Calculated properties

Q: What does r²SCAN give for TaIrGe in P-6m2?
A: The resistivity from phonons at 300 K (in the basal plane) is 19.99 μΩ cm, the resistivity from phonons at 300 K (along c) is 24.48 μΩ cm, the electron-phonon coupling constant λ is 0.254 and the electrons' mean free path at 300 K is 12.43 nm.

Task: estimate the r²SCAN result for MgHgZn3Se5 in R3m.
Answer: mean electron effective mass 0.11 electron masses

Q: What does HSE give for Sr2CdO3 in P-3m1?
A: The volume is 15.5 Å³ per atom.

Q: What does HSE give for TiVGe in P-62m (remark: doubtful: it includes the strain energy of another functional's geometry)?
A: The energy relative to the P4/nmm structure is 4.88 meV/atom.

Task: estimate the r²SCAN result for BaSr3Ni4Si4 in I4mm (remark: without LO-TO splitting).
Answer: highest zone-center phonon frequency 359 cm⁻¹

Q: What does r²SCAN give for AuCu2SbS4 in I-42m (+2% uniaxial strain along [001])?
A: The lattice constant a is 5.482 Å, the lattice constant c is 11.03 Å, the density is 5.750 g/cm³, the mean distance to the nearest neighbour is 2.340 Å, the shortest distance from Au to its first shell of neighbours is 2.496 Å and the longest distance from Au to its first shell of neighbours is 2.496 Å.

Q: What does GGA-PBEsol give for MgCdZn5S7 in R3m?
A: The volume is 20.4 Å³ per atom.

Q: What does r²SCAN give for Ta2S5 in C2/c?
A: The lowest optical phonon at the zone centre (negative if imaginary) is 48.31 cm⁻¹.